Ti-Ru-Bi compound Ti6RuBi (space group Pm-3), P = 6 GPa by rMS-RPBEl (remark: doubtful: the average over energy may be far from the value at the Fermi level itself, and can even change the other way) => density of states within about 0.2 eV of the Fermi energy 1.286 states/eV per atom
Ag2Ga2STe3 (space group P1), ordered, space group P1, 67% unlike pairs by HSE06 (remark: doubtful: it includes the strain energy of another functional's geometry) => total-energy difference E − E(ordered C2) 0.014 meV per atom
Fe3Se4 (space group C2/m) by WC (remark: doubtful: it includes the strain energy of another functional's geometry) => ΔHf -0.30 eV per atom; vs measured: formation enthalpy = -50.7 kcal/mol (298 K)
WMo2S2Se4 (space group Cm), -1.2% biaxial strain parallel to (001) by HSE06+D3 => calculated smallest direct gap 1.973 eV, energy relative to the unstrained structure 2.425 meV per atom, average in-plane normal stress (+ tensile, − compressive) -1.591 GPa
dysprosium indium selenide (DyInSe2) (space group R-3m) by r2SCAN => ΔHf -1.43 eV per atom
CO2 (space group P42/mnm), at 4 GPa by HSE06+D3 => lattice parameter a 3.975 Å, lattice parameter c 4.488 Å, density 2.062 g/cm^3, average distance from each atom to its closest neighbor 1.160 Å, shortest C nearest-neighbour distance 1.160 Å, longest C–X distance (X = first-shell neighbor) 1.160 Å; vs measured: CO2 (solid, Pa-3) at ambient pressure: density = 1.56 g/cm³ (solid)
ordered Sn0.5Si0.5O2 (space group P312), +3% biaxial strain parallel to (0001), zero out-of-plane strain by PBEsol0 => calculated smallest direct gap 4.466 eV
Tl2PdF3Br (space group Amm2), +6.75% shear deformation between [001] and [100] by MS0 => energy relative to the unstrained structure 1.731 meV per atom, shear component of the stress tensor 0.357 GPa
magnesium molybdenum fluoride (MgMoF6) (space group P-31c) by CHGNet 0.3.0 (machine-learned potential) => average volume per atom 13.9 Å³ per atom
hafnium niobium carbide (Hf4NbC4) (space group I4/m) by OFR2 => density of states within about 0.2 eV of the Fermi energy 0.429 states/eV per atom
chromium nickel antimonide (CrNi6Sb) (space group P4/mmm), -1.6% [110] uniaxial strain by MACE-MPA-0 (machine-learned potential) => average volume per atom 12.0 Å³ per atom
SrCa3Au4 (space group P3m1) by r2SCAN => bulk modulus B0 31 GPa
InB3N3Sb (space group Cm) by HSE06 (remark: doubtful: it relaxed to a cell whose proportions differ from the given one's by over 8%) => average volume per atom 18.6 Å³ per atom
Sm-Pt-Zn compound SmPt2Zn2 (space group P4/mmm), +1.6% biaxial strain parallel to (110), zero out-of-plane strain by mTASK => density of states within about 0.2 eV of the Fermi energy 1.152 states/eV per atom, spin polarization around the Fermi energy 78.41 %
silver tin antimonide (AgSnSb) (space group P3m1), -0.5% biaxial strain parallel to (0001) by WC => density of states within about 0.2 eV of the Fermi energy 0.449 states/eV per atom, ⟨vF⟩ 8.730 10⁵ m/s
CuAl2-type FeGe2 by r2SCAN (remark: doubtful) => average volume per atom 14.3 Å³ per atom